PBEsol+SOC predicts that fluorite-type PtAl2 (biaxial ε∥ = +2%, (001) plane) has a density of states within about 0.2 eV of the Fermi level of 0.399 states/eV per atom and a mean Fermi velocity of 9.308 10⁵ m/s.